Relaxed structures from a DFT study of RuCp2 adsorbed on bare amorphous Al2O3

They can include metastable forms and reference structures, such as a clean host or a free molecule. Learned potentials proposed many of the starting structures, and made any amorphous part.

A slab (Al36C10H16O57Ru), relaxed in r2SCAN+rVV10 with the first 52 atoms held:
120
Lattice="10.3634 0 0 -0.0736 10.699 0 0 0 31" pbc="T T F"
H 0.559 4.656 5
H 9.607 0.713 5.199
H 5.632 10.403 5.731
O 0.467 5.129 5.829
O 9.748 10.666 5.761
H 9.216 6.821 6.071
O 5.081 10.394 6.52
H 5.85 3.325 6.611
H 1.074 0.032 6.696
O 8.667 6.339 6.703
O 9.895 2.857 6.856
O 7.309 9.059 6.923
O 7.394 1.112 7.008
O 5.21 2.731 7.013
O 2.407 3.369 7.13
Al 9.449 4.684 7.081
Al 1.776 5.05 7.104
O 2.843 6.349 7.106
Al 8.641 10.293 7.097
O 1.708 0.529 7.281
Al 1.059 2.227 7.485
Al 5.694 1.061 7.626
O 7.882 4.029 7.639
O 9.609 8.793 7.656
Al 8.473 2.212 7.85
Al 5.698 9.097 7.78
Al 8.071 7.673 7.858
O 3.776 9.044 8.201
Al 3.864 3.176 8.336
O 0.419 4.942 8.326
O 9.387 0.712 8.424
Al 3.141 7.388 8.432
O 4.031 1.361 8.509
O 6.329 7.542 8.528
Al 2.936 10.63 8.5
O 5.972 10.427 8.972
Al 6.879 4.149 9.114
O 0.801 2.328 9.245
O 5.134 4.168 9.174
Al 10.305 8.272 9.16
O 1.593 7.613 9.329
O 9.011 7.104 9.36
O 7.605 2.534 9.503
O 2.728 4.054 9.619
Al 0.226 0.58 9.739
O 4.096 6.629 9.674
Al 0.954 4.024 9.782
O 1.936 10.629 9.955
O 7.274 5.504 10.122
Al 5.875 6.843 10.183
O 9.971 9.604 10.252
Al 4.009 4.947 10.604
Al 5.895 10.13 10.684
Al 8.929 6.004 10.771
Al 8.108 1.891 11.016
O 10.106 4.571 10.989
Al 1.872 7.187 11.058
O 9.798 1.384 11.175
O 6.281 8.411 11.175
O 7.304 0.359 11.418
O 0.145 7.34 11.545
O 2.459 5.621 11.617
O 5.214 5.947 11.644
O 4.41 10.544 11.599
Al 2.514 10.372 11.678
O 4.51 3.501 11.752
Al 10.097 9.012 11.897
O 2.605 8.517 11.952
O 2.306 1.427 12.327
O 7.518 2.863 12.307
O 8.532 5.825 12.509
O 0.797 10.241 12.549
Al 0.469 1.291 12.622
Al 5.935 3.27 12.834
O 8.57 9.036 12.782
Al 3.463 2.609 12.873
Al 9.794 4.499 12.856
Al 6.906 8.388 12.855
Al 7.901 10.684 13.033
O 0.187 2.903 13.306
Al 4.876 0.043 13.376
Al 2.354 5.338 13.376
Al 5.12 6.062 13.362
O 4.984 1.812 13.564
O 6.39 9.973 13.634
O 0.653 5.534 13.739
O 9.132 0.943 13.842
Al 2.725 8.336 13.769
O 2.91 3.834 13.93
O 6.075 4.662 13.947
O 3.508 6.654 13.907
O 6.44 7.101 13.862
Al 7.707 5.685 14.125
O 3.562 9.81 14.101
O 8.699 4.162 14.396
Al 10.305 6.959 14.459
O 1.173 8.114 14.526
Al 9.297 2.555 14.551
O 8.767 6.747 15.102
H 1.436 2.874 15.235
H 0.991 0.151 15.299
H 7.097 2.348 15.312
C 1 0.839 16.136
C 1.168 2.269 16.099
C 7.526 2.106 16.279
H 7.382 10.564 16.317
C 7.612 0.796 16.843
Ru 9.575 1.791 17.065
H 7.806 4.141 17.177
C 7.796 3.07 17.309
C 1.155 2.747 17.442
C 0.887 0.451 17.495
H 1.27 3.777 17.741
H 0.668 10.14 17.845
C 7.933 0.949 18.219
C 0.986 1.626 18.304
C 8.041 2.349 18.507
H 8.088 0.144 18.92
H 0.92 1.661 19.381
H 8.289 2.779 19.465

A slab (Al36C10H16O57Ru), relaxed in r2SCAN+rVV10 with the first 52 atoms held:
120
Lattice="10.3634 0 0 -0.0736 10.699 0 0 0 31" pbc="T T F"
H 0.559 4.656 5
H 9.607 0.713 5.199
H 5.632 10.403 5.731
O 0.467 5.129 5.829
O 9.748 10.666 5.761
H 9.216 6.821 6.071
O 5.081 10.394 6.52
H 5.85 3.325 6.611
H 1.074 0.032 6.696
O 8.667 6.339 6.703
O 9.895 2.857 6.856
O 7.309 9.059 6.923
O 7.394 1.112 7.008
O 5.21 2.731 7.013
O 2.407 3.369 7.13
Al 9.449 4.684 7.081
Al 1.776 5.05 7.104
O 2.843 6.349 7.106
Al 8.641 10.293 7.097
O 1.708 0.529 7.281
Al 1.059 2.227 7.485
Al 5.694 1.061 7.626
O 7.882 4.029 7.639
O 9.609 8.793 7.656
Al 8.473 2.212 7.85
Al 5.698 9.097 7.78
Al 8.071 7.673 7.858
O 3.776 9.044 8.201
Al 3.864 3.176 8.336
O 0.419 4.942 8.326
O 9.387 0.712 8.424
Al 3.141 7.388 8.432
O 4.031 1.361 8.509
O 6.329 7.542 8.528
Al 2.936 10.63 8.5
O 5.972 10.427 8.972
Al 6.879 4.149 9.114
O 0.801 2.328 9.245
O 5.134 4.168 9.174
Al 10.305 8.272 9.16
O 1.593 7.613 9.329
O 9.011 7.104 9.36
O 7.605 2.534 9.503
O 2.728 4.054 9.619
Al 0.226 0.58 9.739
O 4.096 6.629 9.674
Al 0.954 4.024 9.782
O 1.936 10.629 9.955
O 7.274 5.504 10.122
Al 5.875 6.843 10.183
O 9.971 9.604 10.252
Al 4.009 4.947 10.604
Al 5.895 10.129 10.684
Al 8.929 6.003 10.771
Al 8.108 1.891 11.015
O 10.106 4.571 10.989
Al 1.872 7.187 11.058
O 9.799 1.384 11.174
O 6.281 8.41 11.176
O 7.306 0.358 11.417
O 0.146 7.339 11.546
O 2.46 5.621 11.617
O 5.214 5.947 11.644
O 4.411 10.544 11.6
Al 2.515 10.372 11.677
O 4.51 3.5 11.752
Al 10.098 9.011 11.896
O 2.606 8.517 11.952
O 2.306 1.426 12.329
O 7.518 2.862 12.307
O 8.532 5.823 12.509
O 0.798 10.24 12.548
Al 0.468 1.289 12.623
Al 5.936 3.269 12.834
O 8.571 9.035 12.782
Al 3.464 2.608 12.872
Al 9.794 4.498 12.856
Al 6.907 8.388 12.856
Al 7.904 10.683 13.031
O 0.189 2.904 13.304
Al 4.877 0.043 13.377
Al 2.354 5.338 13.376
Al 5.12 6.061 13.363
O 4.984 1.812 13.565
O 6.392 9.974 13.635
O 0.654 5.532 13.739
O 9.137 0.942 13.838
Al 2.727 8.335 13.769
O 2.911 3.835 13.929
O 6.077 4.662 13.947
O 3.509 6.653 13.907
O 6.44 7.1 13.863
Al 7.708 5.683 14.126
O 3.565 9.807 14.104
O 8.7 4.159 14.397
Al 10.305 6.959 14.456
O 1.174 8.113 14.524
Al 9.303 2.553 14.553
O 8.768 6.746 15.101
H 1.444 2.884 15.226
H 1.02 0.159 15.279
H 7.112 2.339 15.319
C 1.026 0.843 16.118
C 1.182 2.274 16.087
C 7.544 2.083 16.281
H 7.418 10.54 16.287
C 7.642 0.765 16.825
Ru 9.596 1.774 17.058
H 7.808 4.106 17.211
C 7.808 3.033 17.326
C 1.169 2.746 17.433
C 0.922 0.448 17.477
H 1.277 3.776 17.736
H 0.713 10.134 17.822
C 7.965 0.899 18.202
C 1.013 1.621 18.291
C 8.062 2.295 18.512
H 8.129 0.084 18.89
H 0.952 1.65 19.368
H 8.309 2.713 19.476

A slab (Al36C10H16O57Ru), relaxed in r2SCAN+rVV10 with the first 52 atoms held:
120
Lattice="10.3634 0 0 -0.0736 10.699 0 0 0 31" pbc="T T F"
H 0.559 4.656 5
H 9.607 0.713 5.199
H 5.632 10.403 5.731
O 0.467 5.129 5.829
O 9.748 10.666 5.761
H 9.216 6.821 6.071
O 5.081 10.394 6.52
H 5.85 3.325 6.611
H 1.074 0.032 6.696
O 8.667 6.339 6.703
O 9.895 2.857 6.856
O 7.309 9.059 6.923
O 7.394 1.112 7.008
O 5.21 2.731 7.013
O 2.407 3.369 7.13
Al 9.449 4.684 7.081
Al 1.776 5.05 7.104
O 2.843 6.349 7.106
Al 8.641 10.293 7.097
O 1.708 0.529 7.281
Al 1.059 2.227 7.485
Al 5.694 1.061 7.626
O 7.882 4.029 7.639
O 9.609 8.793 7.656
Al 8.473 2.212 7.85
Al 5.698 9.097 7.78
Al 8.071 7.673 7.858
O 3.776 9.044 8.201
Al 3.864 3.176 8.336
O 0.419 4.942 8.326
O 9.387 0.712 8.424
Al 3.141 7.388 8.432
O 4.031 1.361 8.509
O 6.329 7.542 8.528
Al 2.936 10.63 8.5
O 5.972 10.427 8.972
Al 6.879 4.149 9.114
O 0.801 2.328 9.245
O 5.134 4.168 9.174
Al 10.305 8.272 9.16
O 1.593 7.613 9.329
O 9.011 7.104 9.36
O 7.605 2.534 9.503
O 2.728 4.054 9.619
Al 0.226 0.58 9.739
O 4.096 6.629 9.674
Al 0.954 4.024 9.782
O 1.936 10.629 9.955
O 7.274 5.504 10.122
Al 5.875 6.843 10.183
O 9.971 9.604 10.252
Al 4.009 4.947 10.604
Al 5.868 10.118 10.678
Al 8.938 6.022 10.759
Al 8.113 1.845 11.007
O 10.121 4.615 10.982
Al 1.891 7.193 11.059
O 9.791 1.371 11.164
O 6.258 8.4 11.155
O 7.286 0.343 11.4
O 0.167 7.338 11.523
O 2.474 5.624 11.624
O 5.216 5.937 11.643
O 4.391 10.557 11.586
O 4.55 3.461 11.733
Al 2.492 10.378 11.684
Al 10.108 8.997 11.891
O 2.614 8.521 11.962
O 2.269 1.44 12.332
O 7.558 2.692 12.513
O 8.533 5.889 12.483
O 0.794 10.234 12.537
Al 0.437 1.283 12.666
O 8.561 8.986 12.739
Al 6.897 8.35 12.822
Al 3.444 2.604 12.858
Al 5.898 3.234 12.894
Al 9.874 4.63 12.87
Al 7.898 10.61 13.01
O 0.033 2.937 13.201
Al 4.875 0.033 13.359
Al 2.384 5.368 13.392
Al 5.118 6.046 13.364
O 4.959 1.797 13.571
O 6.373 9.93 13.576
O 9.15 0.886 13.768
O 0.698 5.611 13.777
Al 2.743 8.356 13.788
O 2.953 3.862 13.893
O 6.085 4.653 13.935
O 3.53 6.675 13.912
O 6.428 7.095 13.864
Al 8.79 2.604 13.976
Al 7.727 5.764 14.118
O 3.579 9.822 14.11
O 8.705 4.282 14.354
Al -0.013 7.014 14.557
O 1.215 8.156 14.575
O 8.773 6.84 15.09
H 6.843 3.084 15.773
H 5.965 0.532 15.966
C 7.442 2.219 16.03
C 6.968 0.869 16.171
C 8.841 2.229 16.456
H 9.473 3.104 16.51
C 8.049 0.059 16.628
C 9.192 0.888 16.813
H 7.938 9.69 16.787
H 10.168 0.557 17.128
Ru 7.593 1.615 18.107
H 5.856 3.76 19.05
H 4.955 1.23 19.28
C 6.424 2.915 19.408
C 5.947 1.575 19.527
C 7.788 2.939 19.827
H 8.429 3.807 19.846
C 7.02 0.768 20.018
C 8.158 1.613 20.206
H 6.904 10.407 20.212
H 9.125 1.302 20.566

A slab (Al36C10H16O57Ru), relaxed in r2SCAN+rVV10 with the first 52 atoms held:
120
Lattice="10.3634 0 0 -0.0736 10.699 0 0 0 31" pbc="T T F"
H 0.559 4.656 5
H 9.607 0.713 5.199
H 5.632 10.403 5.731
O 0.467 5.129 5.829
O 9.748 10.666 5.761
H 9.216 6.821 6.071
O 5.081 10.394 6.52
H 5.85 3.325 6.611
H 1.074 0.032 6.696
O 8.667 6.339 6.703
O 9.895 2.857 6.856
O 7.309 9.059 6.923
O 7.394 1.112 7.008
O 5.21 2.731 7.013
O 2.407 3.369 7.13
Al 9.449 4.684 7.081
Al 1.776 5.05 7.104
O 2.843 6.349 7.106
Al 8.641 10.293 7.097
O 1.708 0.529 7.281
Al 1.059 2.227 7.485
Al 5.694 1.061 7.626
O 7.882 4.029 7.639
O 9.609 8.793 7.656
Al 8.473 2.212 7.85
Al 5.698 9.097 7.78
Al 8.071 7.673 7.858
O 3.776 9.044 8.201
Al 3.864 3.176 8.336
O 0.419 4.942 8.326
O 9.387 0.712 8.424
Al 3.141 7.388 8.432
O 4.031 1.361 8.509
O 6.329 7.542 8.528
Al 2.936 10.63 8.5
O 5.972 10.427 8.972
Al 6.879 4.149 9.114
O 0.801 2.328 9.245
O 5.134 4.168 9.174
Al 10.305 8.272 9.16
O 1.593 7.613 9.329
O 9.011 7.104 9.36
O 7.605 2.534 9.503
O 2.728 4.054 9.619
Al 0.226 0.58 9.739
O 4.096 6.629 9.674
Al 0.954 4.024 9.782
O 1.936 10.629 9.955
O 7.274 5.504 10.122
Al 5.875 6.843 10.183
O 9.971 9.604 10.252
Al 4.009 4.947 10.604
Al 5.895 10.129 10.684
Al 8.929 6.004 10.771
Al 8.108 1.891 11.015
O 10.106 4.571 10.989
Al 1.872 7.187 11.058
O 9.799 1.384 11.174
O 6.281 8.41 11.176
O 7.305 0.358 11.417
O 0.146 7.339 11.546
O 2.46 5.621 11.617
O 5.214 5.947 11.644
O 4.411 10.544 11.6
Al 2.515 10.372 11.677
O 4.51 3.5 11.751
Al 10.098 9.011 11.897
O 2.605 8.517 11.952
O 2.306 1.426 12.329
O 7.517 2.863 12.306
O 8.532 5.824 12.509
O 0.798 10.24 12.548
Al 0.468 1.289 12.622
Al 5.936 3.269 12.834
O 8.571 9.035 12.782
Al 3.464 2.608 12.872
Al 9.794 4.497 12.856
Al 6.907 8.388 12.856
Al 7.903 10.683 13.031
O 0.19 2.903 13.305
Al 4.877 0.043 13.377
Al 2.354 5.338 13.376
Al 5.12 6.062 13.363
O 4.984 1.812 13.565
O 6.392 9.974 13.635
O 0.653 5.532 13.739
O 9.136 0.942 13.839
Al 2.726 8.336 13.769
O 2.912 3.835 13.929
O 6.076 4.662 13.947
O 3.509 6.653 13.907
O 6.44 7.1 13.863
Al 7.707 5.682 14.125
O 3.564 9.808 14.103
O 8.699 4.159 14.396
Al 10.304 6.958 14.456
O 1.172 8.113 14.523
Al 9.304 2.553 14.553
O 8.767 6.745 15.102
H 1.452 2.877 15.226
H 1.004 0.154 15.265
H 7.114 2.338 15.321
C 1.019 0.834 16.108
C 1.189 2.264 16.085
C 7.548 2.094 16.286
H 7.404 10.552 16.323
C 7.637 0.783 16.848
Ru 9.601 1.779 17.058
H 7.835 4.127 17.185
C 7.825 3.057 17.316
C 1.185 2.728 17.433
C 0.914 0.431 17.464
H 1.304 3.754 17.743
H 0.696 10.116 17.803
C 7.968 0.935 18.222
C 1.019 1.598 18.285
C 8.078 2.334 18.512
H 8.127 0.128 18.921
H 0.961 1.62 19.362
H 8.333 2.764 19.468
